r2SCAN+rVV10 gives a parallel-plate capacitor of wurtzite-type Al₀.₆₇Sc₀.₃₃N(0001) with both Pt(111) plates grounded (8 cation planes thick, ordered alloy with zigzag chains of the rarer cation, fcc Pt strained to fit the film, abrupt single-domain model, with Mo in place of the metal of the electrode's first plane at its top interface, polarized away from the top interface, at the interface that the polarization points toward) (remark: not checked against measurements; an electrode reconstructed) a number of contacts per unit area between film Al and electrode Pt atoms of 10.9 per nm², a minimum distance between Al in the film and Pt in the electrode of 2.51 Å, an average Al–Pt contact length (Al in the film, Pt in the electrode) of 2.71 Å, a number of contacts per unit area between film Sc and electrode Pt atoms of 14.5 per nm², a minimum distance between Sc in the film and Pt in the electrode of 2.70 Å and an average Sc–Pt contact length (Sc in the film, Pt in the electrode) of 3.11 Å.